When triclinic H4Mn2P2SO9 in P1 (middle dopant–dopant configuration) is calculated with PBEsol (remark: not the ground state), the net spin magnetisation per cell is 16 Bohr magnetons and the maximum spin magnetic moment on a single atom is 3.329 Bohr magnetons.

We ran PBEsol+D3(BJ) on cubic ordered Mg0.25Cd0.75Te in P-43m and found that its ν (Hill average) is 0.375, its isotropic aggregate VP is 3.321 km s⁻¹, its aggregate shear-wave velocity VS is 1.486 km s⁻¹ and its θD from elastic constants is 155.1 K.